Computed values

SiGe3O8 (C2), +2% uniaxial strain along [100] | GGA-PBEsol | electron effective mass: 0.51 m0
Mg3Ti2O7 (Cmc21), +2.4% biaxial strain in the (001) plane | PW91 | electron effective mass: 2.61 m0
rock salt PbSe, -1.6% biaxial strain in the (001) plane | GGA-PBE | electron effective mass: 0.12 m0 [experimental value: unstrained PbSe (Fm-3m): electron mass = 0.3 m_e (average weighted mass)]
SSeTeZn<sub>3</sub> (P3m1), +0.75% biaxial strain in the (0001) plane | GGA-PBE | electron effective mass: 0.09 m0
ScIn2AlO6 (R3) | r²SCAN | electron effective mass: 0.34 m0
ordered Sn<sub>0.25</sub>Si<sub>0.75</sub>O<sub>2</sub> (Fmm2), at 1 GPa | GGA-PBE | electron effective mass: 0.85 m0
Cs2PNO6 (Pm), -2% biaxial strain in the (100) plane | GGA-PBEsol | electron effective mass: 1.07 m0
BaO<sub>6</sub>SrTi<sub>2</sub> (Amm2) | GGA-PBE | electron effective mass: 0.75 m0
4H-CSi, +2% biaxial strain in the (0001) plane, other dimensions held | GFN1-xTB (tight binding) | electron effective mass: 0.55 m0 [experimental value: unstrained CSi (4H, P63mc): electron mass = 0.36 m_e (300 K)]
Al<sub>6</sub>LuO<sub>12</sub>Y (P1) | GGA-PBE | electron effective mass: 0.38 m0
Cl<sub>2</sub>Ga<sub>2</sub>O<sub>5</sub>Sr<sub>3</sub> (I4/mmm), on the lattice of Ca3Ga2O5Cl2 | r2SCAN+D3(BJ) | electron effective mass: 0.48 m0
MgS<sub>2</sub>Sn (P4/nmm) | optB88-vdW | electron effective mass: 0.62 m0
C<sub>2</sub>SiTi (R3m), -1% biaxial strain in the (0001) plane | optB88-vdW | electron effective mass: 0.78 m0
Al<sub>6</sub>N<sub>5</sub>P (P31m) | GGA-PBE | electron effective mass: 0.29 m0
HfO<sub>6</sub>Pb<sub>2</sub>Ti (R3m) | PBE+U (remark: doubtful) | electron effective mass: 1.23 m0
cubic O<sub>3</sub>W, -2% uniaxial strain along [110] | vdW-DF-C09 (remark: doubtful) | electron effective mass: 0.22 m0 [experimental value: unstrained O3W (P21/c): electron mass = 0.9 m_e (298 K, approximate value)]
AlAsInP (R3m), -1% biaxial strain in the (0001) plane | DFT-LDA (remark: doubtful) | electron effective mass: 0.08 m0
Bi<sub>4</sub>Pb<sub>7</sub>Se<sub>13</sub> (C2/m), +1% uniaxial strain along [100], other dimensions held | r2SCAN+rVV10 | electron effective mass: 0.16 m0
HT-clinoenstatite MgO<sub>3</sub>Si, +1.5% biaxial strain in the (001) plane | LAK | electron effective mass: 0.43 m0
InZnBiS4 (I-4), at 0.5 GPa | GGA-PBE | electron effective mass: 0.51 m0
Ag<sub>3</sub>Al<sub>4</sub>LiO<sub>8</sub> (C2) | GGA-PBE | electron effective mass: 0.44 m0
GaAl4As4P (R3m) | GGA-PBEsol | electron effective mass: 0.14 m0
ordered Ge<sub>0.2</sub>Si<sub>0.8</sub>C (I-4) | GGA-PBE (remark: doubtful) | electron effective mass: 0.30 m0
AlGaN<sub>5</sub>Sc<sub>3</sub> (Cm) | GGA-PBEsol | electron effective mass: 0.35 m0
GaAl2BN4 (Pm) | GGA-PBE | electron effective mass: 0.34 m0
Al<sub>3</sub>InP<sub>2</sub>Sb<sub>2</sub> (Pm) | r2SCAN+D3(BJ) (remark: doubtful) | electron effective mass: 0.24 m0
ordered MoS<sub>0.5</sub>Se<sub>1.5</sub> (P-3m1) | r2SCAN+D3(BJ) | electron effective mass: 0.65 m0
Ba<sub>2</sub>BiO<sub>6</sub>Sb (Fm-3m), +2.4% biaxial strain in the (001) plane | GLLB-SC | electron effective mass: 0.36 m0
InLiS<sub>2</sub> (P3m1) | mBJ | electron effective mass: 0.29 m0
SnSiO4 (Cmmm), +2.25% shear strain between [001] and [010] | DFT-LDA | electron effective mass: 0.30 m0
In<sub>4</sub>SSe<sub>2</sub>Te (R3m) | r²SCAN | electron effective mass: 0.09 m0
La2FeAlO6 (R-3), +2.4% uniaxial strain along [1-100] | GGA-PBEsol (remark: doubtful) | electron effective mass: 2.08 m0